According to DFT (LDA), a bilayer of α-In2Se3-type Ga2S3 (fourfold side up) on α-In2Se3-type Ga2S3 (fourfold side down) in AbBcA BcAaB stacking (sites lettered from the bottom, anions in capitals) (remark: not checked against measurements) has a calculated energy band gap of 1.59 eV.
According to B3LYP-D4/C-PCM, intermediate 2 of the SiH(GeH3)2-GeH3 + HF2⁻ reaction in water (Si–Ge scission, cluster model of SiGe) (3 further explicit waters, etchant at 1 mol/L, associative path; at this point: with the bond broken and a new group on the center) has an interatomic distance r(Si-Ge) for the bond to the departing group of 4.207 angstrom, an interatomic distance between Si and F in the new bond of 1.660 angstrom and a new bond–leaving group bond angle of 86 degrees.
At the RPBE//rev-vdW-DF2 level, the reaction BO* → B* + O* on Ni-terminated δ-Ni2Si(100) (axes b < a < c) shows an activation energy from the adsorbed reactant of 2.16 eV.
According to DFT (LDA), tetragonal (P42/nmc) Hf0.5Zr0.5O2 with Ga on 3.12% of the cation sites, Sc on 3.12% of the cation sites and compensating vacancies on 1.56% of the O sites (stress-free, one quasi-random Hf15Zr15GaScO63 cell) (remark: not checked against measurements) has a short lattice constant of the pseudocubic cell of 5.012 angstrom, an intermediate-length cell edge in the pseudocubic setting of 5.014 angstrom and a longest pseudocubic lattice parameter of 5.085 angstrom.
According to r2SCAN ΔSCF on r2SCAN+rVV10 geometries, a Mo atom (in Cl2MoO; bonded to O and 2 Cl, and to 2 W of the surface) of the adsorbed product of the step MoO2Cl2 → MoOCl2* + O* on bare W(110) (coverage 0.88 per nm²) (remark: its lab check passed, but had no case like this; its calibration, in a metal, may not carry over; the product may have lower forms; less sure for a transition metal in a compound) has a binding energy of the Mo 3d5/2 photoemission line (zero at the Fermi level, calibrated using one measured line) of 228.00 eV.
According to LAK, H_O in orthorhombic Hf0.5Zr0.5O2 between TiN(111) electrodes with 5.6 extra O per nm² (1.2 Å from the electrode's outer plane at interface 2, at a site bonded to 3 Ti + 1 Zr, 6.3×10¹³ per cm²) (remark: one site in one model; another form of the defect shifts it differently; the oxide holds a little charge at the Fermi level; only its sign was checked against measurements) has a change in the barrier to electrons at the gate electrode (positive when the effective work function goes up) of -0.03 eV.
According to r2SCAN+rVV10, Sr/Ti co-substituted wurtzite AlN with cation-site fractions of 25% Sr and 25% Ti (stress-free, one quasi-random Al24Sr12Ti12N48 cell) (remark: not checked against measurements) has a lattice parameter a of 3.373 angstrom and a unit-cell dimension along the c axis of 5.233 angstrom.
According to rev-vdW-DF2, cyclo[CH(CH2CH3)CH2CH2CH2CH2]* → cyclo[C(CH2CH3)CH2CH2CH2CH2]* + H* on Mo(110) (remark: not checked against measurements) has a reaction energy with each species adsorbed separately of -0.27 eV.
According to DFT-PBEsol, Ruddlesden-Popper Sr3Ti2O7 with 1 Zr for Ti in 2 formula units (stress-free, space group C2, the ideal Ruddlesden-Popper cell's axes a ≤ b) (remark: the same calculation in r2SCAN+rVV10 missed its lab check; the cell is polar, so this may be a frozen ferroelectric's response; its symmetry isn't settled) has a frequency of the a-polarised soft phonon of -3 cm^-1, a b-axis soft-mode frequency of -3 cm^-1, a frequency of the soft mode polarized along c of 193 cm^-1, an a-axis soft-mode contribution normalized to the a-axis ionic dielectric constant of 0.74, a relative weight of the soft mode in the phonon part of the permittivity (E ∥ b) of 0.80 and a fraction of the c-axis ionic permittivity due to the soft mode of 0.22.
At the hybrid DFT (HSE06) level, the complex formed by N at a substitutional site and C at a substitutional site in silicon (in its lowest form at each charge) shows a lowest eigenvalue of the elastic dipole tensor in charge state 0 (positive for lattice expansion) of -30.9 eV, an intermediate eigenvalue of the elastic dipole tensor in charge state 0 (positive for lattice expansion) of -30.9 eV and a P_1 in the 0 charge state (elastic dipole principal values ordered P_1 ≥ P_2 ≥ P_3, positive for dilatation of the crystal) of -3.3 eV.
According to r2SCAN-D4//ωB97X-D3(BJ), the gas-phase dissociative electron attachment e⁻ + PCl2(OSiMe3) → PCl2 + OSiMe3⁻ (remark: not checked against measurements) has a thermochemical threshold at 0 K of 1.38 eV.
At the scalar-relativistic LDA level, a neutral Nb atom interacting with a neutral I atom in vacuum (lowest electronic state found, relative to the separate atoms) (remark: not checked against measurements) shows an interaction energy at a separation of 0.8 Å of 619.0 eV, an interaction energy at a separation of 0.9 Å of 393.2 eV, an interaction energy at a separation of 1 Å of 259.6 eV, an interaction energy at a separation of 1.1 Å of 174.0 eV, an interaction energy at a separation of 1.2 Å of 116.9 eV and an interaction energy at a separation of 1.3 Å of 79.21 eV.
At the ωB97M-V//ωB97X-D3(BJ) level, the gas-phase dissociative ionization e⁻ + AlMe2(OCH2CF3) → AlMe(OCH2CF3) + CH3⁺ + 2 e⁻ (remark: not checked against measurements) shows a thermochemical threshold at 0 K of 13.40 eV.
According to PBEsol ΔSCF on r2SCAN+rVV10 geometries, a C atom (bonded to 3 H and O; one of 4 alike) of intact adsorbed Hf(OMe)4 on clean TiN(100) slab (coverage 0.86 per nm²) (remark: its lab check passed, but had no case like this) has a binding energy of the C 1s photoemission line (zero at the Fermi level, calibrated using one measured line) of 287.11 eV.
According to PBE0-D3(BJ)//ωB97X-D3(BJ), dissociative electron ionisation of an isolated NbFCl3 molecule into NbFCl2⁺, atomic chlorine and 2 outgoing electrons (remark: not checked against measurements) has a thermochemical threshold at 0 K of 12.26 eV.
According to ωB97M-V//ωB97X-D3(BJ), gaseous SiMe3(NMe2) (name: (dimethylamino)trimethylsilane (DMATMS)) has a ΔE_relax (cation, neutral geometry → cation geometry) of -0.52 eV.